We ran r²SCAN+SOC on B-site Ga (Ga(B)) in VW2B2 (P4/mbm, no. 127) (1/12 substitution) and found that its substitution energy is 3.02 eV.

We ran HSE12s on Zr2Pt3Se10 (P-3m1, no. 164) and found that its density of states within about 0.4 eV of the Fermi level is 0.089 states/eV per atom.

We ran r2SCAN meta-GGA on the (11-20) surface of NiCu3Al3 (R3m) (5.4 Å film) and found that its density of states within about 0.2 eV of the Fermi level is 0.428 states/eV per atom.

When Ga substituting for B (6-fold site) in Ta7Ru6B8 (P6/m) (1 in 16) is calculated with r²SCAN+SOC, the density of states within about 0.4 eV of the Fermi level is 0.408 states/eV per atom.

We ran DFT (PBEsol) on a (11-20)-oriented surface of CdGeTeO6 (P312, no. 149) (film thickness 5.1 Å) and found that its electron affinity is 6.17 eV.

We ran MACE-MPA-0 (machine-learned potential) on a neutral W-on-Mn antisite (site 1 of 4) in W3MoMn8 (P3m1) (36-atom cell, from the pure elements) and found that its formation energy is 1.04 eV.

We ran vdW-DF3-opt2 on Pt substituting for Pd in CaPd2Zn2 (P4/mbm) (1 in 12) (remark: doubtful: it includes the strain energy of another functional's geometry) and found that its substitution energy is -0.35 eV.

When Pt-site Zn (Zn(Pt)) (site 2 of 2) in VWPt6 (P-6m2, no. 187) (1/18 substitution) is calculated with DFT (PBEsol), the density of states within about 0.4 eV of the Fermi level is 0.806 states/eV per atom, the spin polarisation near the Fermi level is 9.82 %, the net spin moment of the cell is 0.824 μB and the largest spin moment on one atom is 0.354 μB.

We ran DFT (PBEsol) on a neutral Pd-on-Pt antisite defect (Pd(Pt)) in Pt2Pd7 (P-62m, no. 189) (Pd-rich limit, 27-atom supercell) and found that its formation energy is 0.31 eV.

When Fe substituting for Ir (site 2 of 2) in Ti6Ir7Al16 (Fm-3m) (1 in 7) is calculated with r²SCAN+rVV10, the density of states within about 0.4 eV of the Fermi level is 0.507 states/eV per atom, the spin polarisation near the Fermi level is -17.11 %, the net spin moment of the cell is 2.689 μB and the largest spin moment on one atom is 1.859 μB.

We ran r²SCAN+D3(BJ) on a sheet of Sn4GeSe10 (C2/m) (1 layer) and found that its formation energy is -0.30 eV per atom.

We ran HSE06 hybrid DFT on Sb substituting for Sn (site 4 of 5) in Sn7Ge2Si7 (P2) (1 in 14) and found that its density of states within about 0.4 eV of the Fermi level is 0.174 states/eV per atom.